Computed values

formula & system & theory & remark & activation barrier (from the adsorbed state) [eV] & transition-state energy (relative to the separated reactants) [eV] \\
\hline
TiN(111) terminated by a full O overlayer where the next N plane would sit, with one H per three O & reaction C5H13O3Si* + H2O → C5H14O3Si + OH* at a full inhibitor layer of trimethoxy(propyl)silane (bound by Si(nPr)(OMe)3 + H* → SiC5H13O2* + CH4O; 1.8 per nm²), cell footprint 1.62 nm² & r2SCAN+rVV10 & this method missed its lab check on layers' densities and losses; a higher saddle may lie on the way & 2.48 & 1.78 \\
(101) surface of α-cristobalite SiO$_2$ at a coverage of 4.9 OCH$_3$ nm⁻² & reaction OMe* + HfCl4 → Cl* + HfCl3(OMe), cell footprint 1.63 nm² & optB88-vdW//r2SCAN+rVV10 & r2SCAN+rVV10 missed its lab check on barriers & 1.36 & 0.32 \\